Calculated properties

| crystal | theory | remark | binding energy of the free neutral atom to the sheet (positive if bound) [eV] |
|---|---|---|---|
| Ti/2H-WS2 (adatom on a free-standing monolayer, εxx = εyy = +4%) | r2SCAN+rVV10 | not checked against measurements | 2.90 |
| S/2H-MoS2 (adatom on a free-standing monolayer, εxx = εyy = +4%) | r2SCAN+rVV10 | not checked against measurements | 2.09 |